According to ωB97X-D3(BJ), the gas-phase abstraction SiH2I2 + CH3 → SiH2I + CH3I has a distance between the newly bonded C and I atoms in the second product of 2.12 Å, a MBO(C–I) for the new bond in the second product of 1.05 and a q_Hirshfeld(C) in product 2 of -0.12 e. According to scalar-relativistic r²SCAN, the antimony–xenon neutral-atom pair in isolation (vs. Ecm, classical scattering on the repulsive part of V(r), lowest state found) (remark: not checked against measurements) has a diffusion cross-section Q⁽¹⁾ at E = 100 eV of 6.22 Å², a diffusion cross-section Q⁽¹⁾ at E = 300 eV of 3.86 Å², a diffusion cross-section Q⁽¹⁾ at E = 1000 eV of 2.16 Å² and a diffusion cross-section Q⁽¹⁾ at E = 3000 eV of 1.14 Å². At the optB88-vdW//rev-vdW-DF2 level, SiH2N(CH3)2 adsorbed on Si-terminated tetragonal WSi2(112) (remark: the same calculation in rev-vdW-DF2 missed its lab check) shows a reaction energy of formation from gaseous CH4, NH3, SiH4 and H2 of -0.18 eV. At the HSE06 hybrid DFT level, a H interstitial defect in 4H-carborundum (4H polytype, charge 0, spin 1/2, about C3v symmetry, nucleus: Si with 4 C at 1.89 to 1.91 Å and 1 H at 1.94 Å, 1.94 Å from the atom with the most spin, mean of 3 alike) (remark: this charge is never the stable one; the isotropic part lacks core polarization) shows an isotropic hyperfine constant a(²⁹Si) of -31.6 MHz and an anisotropic HF interaction constant b for ²⁹Si (defined by A∥ = a + 2b) of 0.66 MHz. According to r2SCAN meta-GGA, Ti interstitial migration in germanium (path: the lowest for long-range travel, charge +1) (remark: this method missed its lab check) has an activation energy for migration under hydrostatic strain, volume change -1.5% of 1.287 eV, an activation energy for migration under hydrostatic strain, volume change +1.5% of 1.139 eV, a minimum hopping barrier among orientations at ε_biaxial = -2% in the (001) plane of 1.318 eV, a minimum hopping barrier among orientations at ε_biaxial = +2% in the (001) plane of 1.053 eV, a minimum hopping barrier among orientations at ε = -1% under uniaxial stress σ ∥ [110] of 1.216 eV and a minimum hopping barrier among orientations at ε = +1% under uniaxial stress σ ∥ [110] of 1.159 eV. According to ωB97M-V//ωB97X-D3(BJ), the pre-reaction complex of the gas-phase oxidative addition RhCl(PF3)2 + CH4 → RhH(CH3)Cl(PF3)2 (total electron spin 0) (remark: not checked against measurements) has a ΔH(298 K) relative to separated reactants of -44.0 kJ/mol. According to transition-state theory on r²SCAN+rVV10, the reaction O-[C4H12NSi]* + MoCl5 → O-MoCl4* + [C4H12NSi]Cl at a full inhibitor layer of bis(dimethylamino)dimethylsilane (bound by SiMe2(NMe2)2 + H* → SiC4H12N* + C2H7N; 1.7 per nm²) on a-HfO2 slab with 6.7 surface OH per nm² (1.19 nm² slab cell, gas phase at 10 Pa) (remark: not checked against measurements; an unconfirmed saddle; one patch of a glass that a learned potential made; other bonds change too; with estimated vibrations) has a log10 of the prefactor of the reaction from the adsorbed state in s⁻¹ at 400 °C of 11.2 and a log10(k/s⁻¹) from the adsorbed state at 400 °C of 6.6. At the r2SCAN meta-GGA level, Rh_Ti in a-Ti47N33O20 (averaged over sites) (remark: not checked against measurements; a learned potential made the glass; some hops don't start from their lowest state; sites were chosen for an easy hop of the host's atom) shows an Eb(solute–V_Ti), neighbouring pair, positive for attraction of -0.36 eV, an Em (hop into adjacent Ti vacancy) of 0.65 eV and a vacancy-assisted diffusion activation energy measured from the Ti self-diffusion value (difference of migration barriers, less the binding to the vacancy) of 0.08 eV. According to rev-vdW-DF2, the reaction NH3* + F* → NH2* + HF* on Si-terminated TaSi2(10-12) (remark: this method missed its lab check; the saddle is mainly another motion than the bond's breaking) has an activation energy relative to the separately adsorbed reactants of 1.25 eV. According to LAK on r²SCAN geometries, an O atom (bonded to 2 In and 2 Zn; 2.70 Å from the defect) at interstitial H (charge -1; as H on metal; nearest metals Zn at 1.6 Å, Zn at 1.7 Å, Ga at 3.0 Å, In at 3.1 Å and Zn at 3.1 Å) in amorphous InGaZnO4 of low density (5.24 g/cm³) (remark: such values missed their lab check; a learned potential made the glass; usually not the lowest form at this charge; includes a lasting rearrangement of the glass) has a ¹⁷O QCC (C_Q) of -1.47 MHz. At the r2SCAN meta-GGA level, Pd substituting for Ni in cubic nickel monoaluminide [Pm-3m, cubic] (remark: not checked against measurements) shows a dissolution energy of Pd with elemental bulk Pd and Ni as reference states of -0.19 eV. At the r²SCAN+rVV10 level, the reaction O-SiMe3* + Sn(NMe2)4 → O-Sn(NMe2)3* + SiMe3(NMe2) (inhibitor's displacement; following O-H* + SiMe3(NMe2) → O-SiMe3* + HNMe2; the grafted Si is bonded to one O of the surface) on α-cristobalite SiO2(101) with 4.9 single silanols per nm² (1.63 nm² cell) (remark: not checked against measurements; includes a rearrangement after desorption) shows an E_des of the gaseous product of -0.14 eV. According to PBEsol + Landauer transport, the contact between hcp Ti(0001) (bottom) and fcc Al(111) (top) (stack given from the bottom up, maximum strain 2%, parallel close-packed rows) (remark: the same calculation in r2SCAN missed its lab check; an idealized interface) has an area-specific resistance of 3.23 fΩ m², a mean electron reflection probability for incidence from the lower Ti of 68.6 %, a mean electron reflection probability for incidence from the upper Al of 83.4 % and an areal Landauer conductance of 0.2355 ×10¹⁵ S/m². According to HSE06 on r²SCAN geometries, Si (Fd-3m) with Pb on 3.12% of the Si sites (1.5×10²¹ cm⁻³) (periodic array of neutral dopants, at the undoped r2SCAN lattice, no spin-orbit coupling) (remark: not checked against measurements) has a VBM energy of the doped crystal relative to the pristine VBM, after alignment at the host cores of 0.120 eV, a spectral weight retained by the valence band edge of 91 %, a proportion of the VBM wavefunction residing on Pb of 9.0 %, a doping-induced conduction band edge shift (aligned at the host cores) of -0.015 eV, a retained spectral weight at the conduction band minimum (CBM) of 95 % and a projection of the CBM state onto Pb of 6.0 %. At the a mean-field microkinetic model on RPBE//rev-vdW-DF2 (worse than guessing on published processes) level, thermal ALD of Al3Sc on Al/Sc-terminated Al3Sc(111) using ScI3 and then Al(CH3)3 (doses: 10 Pa for 2 s then 100 Pa for 10 s, with 5 s purges) (remark: this model missed its lab check; saturation is unsure, as dense layers rebuild the surface; no growth of Al3Sc; that may be false, as this functional puts deposition too far uphill) shows a net Al loading per cycle at T = 100 °C of 0.00 atoms/nm² and a net Sc loading per cycle at T = 100 °C of 0.00 atoms/nm². At the r²SCAN on HSE06 geometries level, interstitial C in monoclinic ZrO2 [P21/c] (charge +3, spin 1/2, about C1 symmetry, nucleus: Zr with 7 O at 2.03 to 2.25 Å and 1 C at 2.65 Å, 2.65 Å from the atom with the most spin) (remark: this charge is never the stable one; the isotropic part is numerically unsure by about 3 MHz; the isotropic part lacks core polarization; in a test radical the isotropic part was over 25% off the all-electron value) shows an a_iso(⁹¹Zr) of -8.46 MHz. According to r²SCAN+rVV10, an isolated slab with 4 metal-atom layers built from bulk P42/nmc Hf0.5Zr0.5O2 in the (110) orientation (indexed with a = 3.6 Å, b = 3.6 Å, c = 5.2 Å, alternating Hf/Zr layers, coverage of 2 H2O per 26 Å² surface cell on each side) (remark: not checked against measurements) has an excess energy over the bulk monoclinic (P21/c) polymorph and free H2O molecules at 0 K of -2.2 meV per cation and a relative energy of the parent bulk polymorph, referenced to bulk monoclinic P21/c of 94.9 meV per cation. According to ωB97X-D3(BJ), the Al(C2H4)(C2H5)2 + CH4 abstraction channel of the gas-phase Al(C2H5)3 + CH3 reaction has an entropy of activation at 298 K and 1 bar (doublet pathway, from separated reactants) of -141.9 J/(mol K) and a change in zero-point energy on going from the free reactants to the doublet transition state of -0.6 kJ/mol. According to ωB97M-V//ωB97X-D3(BJ), the gas-phase dissociative electron attachment e⁻ + GaCl2(Me-amd) → GaCl(Me-amd) + Cl⁻ (Me-amd: N,N'-dimethylacetamidinato) (remark: not checked against measurements) has an Eth (thermochemical, 0 K) of 0.94 eV. At the rev-vdW-DF2 level, the reaction CH3CCH* → CH3CC* + H* on Si-terminated tetragonal MoSi2(112) shows a transition-state C–H bond length for the bond being broken of 1.78 Å, an absolute value of the transition-state imaginary frequency, frozen slab of 834 1/cm, a q_Bader(ads) at the TS of -2.15 e and a zero-point energy correction to the forward activation energy of -0.16 eV. At the CCSD(T)//ωB97X-D3(BJ) level, electron-impact polar dissociation of ReF gas to F⁻ + Re⁺ (remark: not checked against measurements; includes a large, rough spin-orbit shift; a ground state's spin is unsure) shows an Eth (thermochemical, 0 K) of 8.68 eV. According to rev-vdW-DF2, B substituting for one Ti atom at a depth of 3.8 Å in Si/Ti-terminated Ti5Si3(0001) (B displaced from the lattice site after relaxation) has a vertical position of B above the clean surface's outermost atoms of -3.83 Å, an off-center displacement of B of 0.93 Å, a shortest d(B–Si) of 2.09 Å, a shortest d(B–Ti) of 2.33 Å, a Bader charge of the boron atom of -1.19 e and a largest atomic displacement in the host lattice of 0.28 Å. At the transition-state theory on r²SCAN+rVV10 level, trimethylamine adsorbed on pristine W(110) (surface cell area 1.13 nm²) shows an Ea(molecular desorption, 250 °C) in the Arrhenius rate law of 1.32 eV, a log10 of the prefactor of molecular desorption in s⁻¹ at 250 °C of 17.0, a log10 of the molecular desorption rate constant in s⁻¹ at 150 °C of 1.2, a log10 of the molecular desorption rate constant in s⁻¹ at 250 °C of 4.3, a log10 of the molecular desorption rate constant in s⁻¹ at 350 °C of 6.3 and a log10 of the molecular desorption rate constant in s⁻¹ at 450 °C of 7.7. At the LAK on r²SCAN geometries level, an O atom (bonded to 1 In, 2 Ga and 1 Zn; to 2 Ga and 1 Zn without the defect; 3.98 Å from the defect) at an O vacancy holding two H (charge +2; as one H on metal and a hydroxyl; the missing O was bonded to 3 In; nearest metals In at 2.0 Å, In at 2.3 Å, In at 2.6 Å, In at 2.9 Å and In at 3.3 Å) in a-InGaZnO (In:Ga:Zn = 5:1:6) (remark: such values missed their lab check; a learned potential made the glass) shows a ¹⁷O QCC (C_Q) of 4.11 MHz.